Simulation summary

At the HSE level, Mg2ZnTe2S (Cmc21, No. 36) shows a net magnetic moment of 0.00 μB per atom.
At the r2SCAN+rVV10 level, Si2ON2 (Cmc21) shows a net magnetic moment of 0.00 μB per atom.
According to r²SCAN, Ti3GeO8 (P2/m, No. 10) has a net magnetic moment of 0.00 μB per atom.
According to r²SCAN, Ba3Al2Ge3 (Cmcm, No. 63) has a net magnetic moment of 0.00 μB per atom.
At the r2SCAN+rVV10 level, L10 PdPt (remark: the magnetic order is undecided) shows a net magnetic moment of 0.21 μB per atom.
At the HSE level, CuCd2GaS4 (I-4, No. 82) shows a net magnetic moment of 0.00 μB per atom.
According to GGA-PBEsol, Ni2GaS3 (Cc) has a net magnetic moment of 0.00 μB per atom.
At the HSEsol level, Mg3ZnS4 (P-43m, No. 215) shows a net magnetic moment of 0.00 μB per atom.